Simulation summary

formula; symmetry; system; functional; remark; result
tetragonal SrTiO3; I4/mcm; Co on Ti's site, net spin 2 μB at charge +1 and 1 μB at charge 0; r2SCAN; "the same atoms are lower as another defect; the spin is unsure; depends on the cell's size; may include a distortion of the host itself; from an extrapolated curve; such values missed their lab check"; "energy released on relaxing charge state +1 from the equilibrium geometry of charge state 0 to its own 0.70 eV; Huang–Rhys factor S for relaxation in charge state +1 from the geometry of charge state 0 16"
baddeleyite-type HfO2; -; C–vacancy complex (C_O–V_O), on the O site with 3 Hf neighbours at a mean 2.08 Å and the O site with 3 Hf neighbours at a mean 2.08 Å, net spin 1 μB at charge +3 and 0 μB at charge +2, in a metastable form at charge +2; r2SCAN; "it has rearranged away from the named sites; one charge is never the lowest (negative U); such values missed their lab check"; "energy released on relaxing charge state +3 from the equilibrium geometry of charge state +2 to its own 1.23 eV; Huang–Rhys factor S for relaxation in charge state +3 from the geometry of charge state +2 41; effective phonon energy ħΩ in charge state +3, along the +3/+2 configuration coordinate 25 meV; energy released on relaxing charge state +2 from the equilibrium geometry of charge state +3 to its own 1.04 eV; Huang–Rhys factor S for relaxation in charge state +2 from the geometry of charge state +3 36; effective phonon energy ħΩ in charge state +2, along the +3/+2 configuration coordinate 23 meV"
rhombohedral perovskite LaAlO3; -; substitutional Mg on the Al site (Mg_Al), net spin 3 μB at charge +2 and 2 μB at charge +1; DD-r2SCAN; "from an extrapolated curve; such values missed their lab check"; "energy released on relaxing charge state +2 from the equilibrium geometry of charge state +1 to its own 0.91 eV; Huang–Rhys factor S for relaxation in charge state +2 from the geometry of charge state +1 24"
alpha-quartz SiO2; P3221, no. 154; F–Mg complex (F_O–Mg_Si), net spin 0 μB at charge +1 and 1 μB at charge 0; HSE06; "it has rearranged away from the named sites; from an extrapolated curve; such values missed their lab check"; energy released on relaxing charge state +1 from the equilibrium geometry of charge state 0 to its own 2.27 eV
2H-MoS2; P63/mmc; N on S's site, net spin 1 μB at charge 0 and 0 μB at charge -1; HISS; such values missed their lab check; "energy released on relaxing charge state 0 from the equilibrium geometry of charge state -1 to its own 0.04 eV; Huang–Rhys factor S for relaxation in charge state 0 from the geometry of charge state -1 1.3; effective phonon energy ħΩ in charge state 0, along the 0/-1 configuration coordinate 28 meV; energy released on relaxing charge state -1 from the equilibrium geometry of charge state 0 to its own 0.04 eV; Huang–Rhys factor S for relaxation in charge state -1 from the geometry of charge state 0 1.4; effective phonon energy ħΩ in charge state -1, along the 0/-1 configuration coordinate 30 meV"
α-Al2O3; R-3c; interstitial N, net spin 1 μB at charge 0 and 0 μB at charge -1, in a metastable form at charge -1; DD-r2SCAN; such values missed their lab check; "energy released on relaxing charge state 0 from the equilibrium geometry of charge state -1 to its own 1.72 eV; Huang–Rhys factor S for relaxation in charge state 0 from the geometry of charge state -1 24; effective phonon energy ħΩ in charge state 0, along the 0/-1 configuration coordinate 66 meV; energy released on relaxing charge state -1 from the equilibrium geometry of charge state 0 to its own 1.75 eV; Huang–Rhys factor S for relaxation in charge state -1 from the geometry of charge state 0 24; effective phonon energy ħΩ in charge state -1, along the 0/-1 configuration coordinate 66 meV"
Si; -; B–S complex (B_Si–S_Si), net spin 0 μB at charge +1 and 1 μB at charge 0; r2SCAN; such values missed their lab check; "energy released on relaxing charge state +1 from the equilibrium geometry of charge state 0 to its own 0.03 eV; Huang–Rhys factor S for relaxation in charge state +1 from the geometry of charge state 0 1.0; effective phonon energy ħΩ in charge state +1, along the +1/0 configuration coordinate 32 meV; energy released on relaxing charge state 0 from the equilibrium geometry of charge state +1 to its own 0.03 eV; Huang–Rhys factor S for relaxation in charge state 0 from the geometry of charge state +1 0.99; effective phonon energy ħΩ in charge state 0, along the +1/0 configuration coordinate 31 meV"
monoclinic ZrO2; P21/c, no. 14; substitutional Nb on the Zr site (Nb_Zr), net spin 1 μB at charge 0 and 2 μB at charge -1; r2SCAN; such values missed their lab check; "energy released on relaxing charge state 0 from the equilibrium geometry of charge state -1 to its own 0.74 eV; Huang–Rhys factor S for relaxation in charge state 0 from the geometry of charge state -1 12; effective phonon energy ħΩ in charge state 0, along the 0/-1 configuration coordinate 52 meV; effective phonon energy ħΩ in charge state -1, along the 0/-1 configuration coordinate 48 meV"